Simulation summary

the study of a defect (r²SCAN+rVV10, against HSE06's band edges) predicts that a S dopant on a Cl site in Cu2TlICl2 (No. 11) has a formation energy of the defect with the Fermi level at mid-gap, under growth conditions that favour it of 0.73 eV.

DFT (r2SCAN) gives Si4BC4P (No. 160) a crystal density of 3.14 g cm⁻³, an energy relative to competing phases of 59 meV per atom and a cohesive energy of 6.15 eV/atom.

VASP (PBEsol) predicts that WSe2 grown at 950 °C (anion share 0.6) with Ta at a doping level of 10^20.6 cm⁻³ has a log10 of the p-type carrier density in 1/cm³ of 20.60, an acceptor level E_A of 0.0789 eV and a supersaturation in energy terms of -0.342 eV.

DFT (r2SCAN) gives the (01-12) surface of Li2Ca3Rh7 (R-3m) a specific surface energy of 1.42 J m-2.

r²SCAN+rVV10 gives CaOHI (No. 62) an atomic volume of 22.0 Å3/atom.

r²SCAN+rVV10 gives L10 silver antimony telluride an enthalpy of formation of -0.04 eV/atom. Measurements on AgSbTe2 (Fm-3m) find a formation enthalpy of -44.5 kJ/mol (298 K, EMF).

Our DFT code (r²SCAN) gives B-doped Si (10^19.5 cm⁻³) grown at 1200 °C a log10 of the p-type carrier density in 1/cm³ of 19.50 and a supersaturation in energy terms of -0.266 eV.

VASP (PBEsol) predicts that a crystal of InAs with zinc doping of 10^16.1 per cm³, thermally annealed at 400 °C following 750 °C growth at anion share 0.75 under hydrogen at 10^−1 bar (remark: in holes, at the solubility limit) has a log10 of the doping limit per cubic centimeter of 20.52.

DFT (r2SCAN) predicts that RuSrS2 (No. 166) has a net magnetization of 0.00 μ_B/atom.

r²SCAN+rVV10 gives a (110) slab of PbPtLi2 (No. 216) an E_vac − E_F of 3.92 eV.

DFT (PBE) predicts that a (110) slab of AuNa2 (No. 140) (same orientation, cut at a different position) has an E_vac − E_F of 2.42 eV.

r²SCAN+rVV10 gives Ca3NaN (No. 194) a calculated band gap of 0.00 eV.

DFT (LDA) predicts that SnIn2Pd2Mg (No. 160) has an enthalpy of formation of -0.50 eV/atom.

DFT (r2SCAN) predicts that CoPt4CuAl2 (P4/mmm) has an atomic volume of 13.8 Å3/atom.

DFT (r2SCAN) predicts that α-cesium lead triiodide (No. 221) has an ion-clamped dielectric constant (r²SCAN) of 5.39.

r²SCAN+rVV10 gives RhRu3CsAs4 (No. 28) an atomic volume of 26.6 Å3/atom.

DFT (r2SCAN) gives a (110) slab of CsCl-type GaCo a specific surface energy of 1.60 J m-2.

rev-vdW-DF2 gives 1T-TiSeS (No. 156) a crystal density of 4.35 g cm⁻³ and an electronic DOS g(E_F) of 0.221 per eV per atom.

PBEsol interface lineup with HSE06 oxide band edges predicts that NbN metal gate on 1.4 nm of HfO2 over a 0.87 nm SiO2 interfacial layer (3 N introduced into the oxygen plane, 4 Hf into the contact plane, 1 B into the second plane) has an effective work function (EWF) of 3.78 eV.

DFT (PBE) predicts that a (001) slab of ordered Ba0.5Ca1.5Sb (No. 129) has a specific surface energy of 0.25 J m-2.

DFT (r2SCAN) gives CdTlNaF6 (No. 44) an enthalpy of formation of -2.42 eV/atom.

VASP (PBEsol) predicts that GaP with 2×10¹³ cm⁻³ Be at +0.55% strain has a binding energy (BE) of 43.5 meV, a r_rms of 2.57 nm and a T_freeze-out of 53.2 K.

DFT (PBE) gives ZnCuTe2 (No. 156) an enthalpy of formation of -0.18 eV/atom.

VASP (PBEsol with hybrid band edges) predicts that GaSe:As,O ([As] = 10^17.25 cm⁻³, [O] = 10^16 cm⁻³) grown at 710 °C with anion share 1 has a log10 of the p-type carrier density in 1/cm³ of 15.24, an acceptor level E_A of 0.265 eV, a decimal logarithm of the compensation charge density in cm⁻³ of 16.43 and a supersaturation in energy terms of -0.0975 eV.

hybrid DFT (HSE06) predicts that Mo2MgS7 (No. 113) has a calculated band gap of 2.03 eV.

VASP (PBEsol) gives MgTe with 15% ZnTe, doped with 10^16.12 cm⁻³ Li and 10^16 cm⁻³ Cl, grown at 720 °C with anion share 1 a log10 of the p-type carrier density in 1/cm³ of 16.17, a log₁₀(solubility/cm⁻³) of 20.61 and a supersaturation in energy terms of -0.158 eV.

DFT (r2SCAN) gives Ba2PtTiO6 (Fm-3m) a crystal density of 7.91 g cm⁻³, an energy relative to competing phases of 19 meV per atom and a cohesive energy of 5.71 eV/atom.

DFT (r2SCAN) predicts that CoMn4Sb4 (No. 25) has a net magnetization of 1.78 μ_B/atom.

DFT (r2SCAN) gives MoCsO2F3 (No. 74) a net magnetization of 0.00 μ_B/atom.

VASP (PBE) predicts that the HKMG stack (TaC gate, 2.5 nm HfO2 HK, 0.5 nm SiO2 IL, O plane containing 3 N) has a V_T of 0.114 V, a log10 of the gate leakage J_leak of -5.00 A/cm² and an effective work function (EWF) of 4.32 eV.

DFT (r2SCAN) predicts that Rh2LaB2C (No. 139) has a net magnetization of 0.00 μ_B/atom.

r²SCAN+rVV10 predicts that elpasolite cesium silver indium chloride has an enthalpy of formation of -1.75 eV/atom.